Calculated properties

Compound  Case  Theory  Remark  Initial-state O 1s core-level binding energy shift relative to the O average in the defect-free film [eV]  Change in the atom's initial-state O 1s binding energy on introducing the defect [eV]
underdense amorphous InGaZnO4 of density 4.75 g/cm³  O atom (bonded to 2 In, 1 Ga and 1 Zn; 3.51 Å from the defect) at an O vacancy (charge 0; the missing O was bonded to 2 In and 1 Ga; nearest metals Ga at 1.9 Å, In at 1.9 Å, In at 2.4 Å, Zn at 3.3 Å and Zn at 3.4 Å)  r²SCAN  not checked against measurements; a learned potential made the glass; the structure isn't a minimum in HSE06; with the core hole its sign may differ  0.56  0.42